{"formula": "Si3H8* on Ni/Si-terminated NiSi(111) precovered with 6.9 Cl*/nm²", "case": "A = 1.16 nm²", "xc": "rev-vdW-DF2", "remark": "an adsorbed state may be short-lived", "shortest adsorbate-to-substrate Si–Ni bond distance [Å]": 2.69, "shortest adsorbate-to-substrate H–Ni bond distance [Å]": 1.62, "longest Si–H bond in the adsorbed species [Å]": 1.58, "largest Si-Si bond length inside the adsorbate [Å]": 2.36}
{"formula": "SiH2Cl adsorbed on Ni-terminated δ-Ni2Si(100) (axes b < a < c) precovered with 22.9 Ni per nm²", "case": "A = 1.05 nm²", "xc": "rev-vdW-DF2", "shortest adsorbate-to-substrate Si–Ni bond distance [Å]": 2.25, "shortest adsorbate-to-substrate H–Ni bond distance [Å]": 1.59, "shortest adsorbate-to-substrate Cl–Ni bond distance [Å]": 2.30, "longest Si–H bond in the adsorbed species [Å]": 1.70, "Si–Cl bond distance in the adsorbate [Å]": 2.33}
{"formula": "SiH2Cl on the Si-terminated (111) surface of NiSi2 precovered with 15.6 Ni/nm²", "case": "A = 1.15 nm²", "xc": "rev-vdW-DF2", "shortest adsorbate-to-substrate Si–Ni bond distance [Å]": 2.29, "minimum Si(ads)-Si(surf) bond distance [Å]": 2.89, "shortest adsorbate-to-substrate H–Ni bond distance [Å]": 1.67, "shortest adsorbate-to-substrate Cl–Ni bond distance [Å]": 2.38, "Si–H bond distance in the adsorbate [Å]": 1.63, "Si–Cl bond distance in the adsorbate [Å]": 2.16}